First-principles data

SbP, sheet | LDA | valence band maximum below the vacuum level: 4.31 eV